Computed values

formula; space group; system; functional; a-axis length [Å]; c [Å]; average distance from the dopant site to its 12 nearest neighbors [Å]; relative change in volume per atom [%]
Ba₄Sc₃O₁₀; I4/mmm, #139; Sr_Ba defect (12-fold site), 1 out of 8; r2SCAN; 4.161; 29.95; 2.913; -0.777